Calculated properties

optB88-vdW run on Au4AgBa2Sb3 [No. 115], +2.25% uniaxial strain along [110], other dimensions held finished: density of states within about 0.2 eV of the Fermi level = 0.293 states/eV per atom
HSE run on Ir7Zr [No. 225], +2% uniaxial strain along [110] finished: density of states within about 0.2 eV of the Fermi level = 0.449 states/eV per atom